{"formula": "rhombohedral Sc₂SbBi", "sg": "No. 166", "xc": "r²SCAN", "cell length a [Å]": 4.202, "length of lattice vector c [Å]": 20.62}
{"formula": "tetragonal W-Co-Cu-Al compound W₄CoCuAl₁₀", "sg": "No. 123", "case": "Mo-for-W substitution (Mo_W) (next to 8 Al and 4 Co), with 12.5% molybdenum", "xc": "r²SCAN", "average DOS within approximately ±0.4 eV of the Fermi level [states/eV per atom]": 0.244, "spin polarization near the Fermi level [%]": -45.16, "net spin magnetization integrated over the cell [Bohr magnetons]": 3.969, "max. atomic spin moment ms [Bohr magnetons]": 1.764}
{"formula": "CaFe2SiP", "sg": "I4mm", "case": "(100) surface, 3.9 Å film", "xc": "r²SCAN", "remark": "doubtful", "E_vac − EF [eV]": 3.90}
{"formula": "HfNbPtS6", "sg": "P3m1", "case": "neutral Pt-on-S antisite (site 6 of 6), 36-atom cell", "xc": "r2SCAN+D3(BJ)", "average DOS within approximately ±0.4 eV of the Fermi level [states/eV per atom]": 0.285}